[AM05] hafnium zirconate (Pc) (remark: doubtful: it includes the strain energy of another functional's geometry): formation energy referenced to the Pca21 phases of HfO2 and ZrO2 = 0.048 meV per atom